Calculated properties

hybrid DFT (HSE06) gives a Si₂Ge≡Ge• centre near the SiO2/relaxed Si0.5Ge0.5(001) interface (0.5 Å into the Si0.5Ge0.5 from interface 2, total charge 0, reaction: Ge• + HF → Ge-F + H) (remark: one path at one site in one model; the released atom ends up bonded, not free; not checked against measurements) a formation energy of the initial state from the neutral dangling bond and gas-phase HF of 0.03 eV, a relative energy of the transition state (zero: separated neutral dangling bond and HF gas molecule) of 1.19 eV and a final-state energy relative to the isolated neutral dangling bond and gas-phase HF of 0.03 eV.

r2SCAN+rVV10 gives a •Si≡O_3 centre near the Si(001)/SiO2 interface (model 4) (3.3 Å into the amorphous SiO2 from interface 1, total charge 0, reaction: Si• + HF → Si-F + H) (remark: one path at one site in one model; the released atom ends up bonded, not free; the reactants have a lower arrangement; not checked against measurements) a formation energy of the initial state from the neutral dangling bond and gas-phase HF of -0.23 eV.

DFT (r2SCAN) gives a N3≡Ga• dangling bond near the HfO2/GaN(0001) interface (0.7 Å into the GaN from interface 1, the Ga face, (0001), of GaN against HfO2, total charge 0, reaction: Ga• + HF → Ga-F + H) (remark: one path at one site in one model; the released atom ends up bonded, not free; not checked against measurements) a formation energy of the initial state from the neutral dangling bond and gas-phase HF of -0.29 eV and a relative energy of the transition state (zero: separated neutral dangling bond and HF gas molecule) of 0.44 eV.

LC-ωPBE gives a Ge dangling bond (backed by three Ge) near the interface of GeO2 on Ge(001) (1.5 Å into the Ge from interface 2, total charge 0, reaction: Ge• + HF → Ge-F + H) (remark: one path at one site in one model; the released atom ends up bonded, not free; not checked against measurements) a formation energy of the initial state from the neutral dangling bond and gas-phase HF of -0.17 eV, a relative energy of the transition state (zero: separated neutral dangling bond and HF gas molecule) of 1.76 eV and a final-state energy relative to the isolated neutral dangling bond and gas-phase HF of 0.88 eV.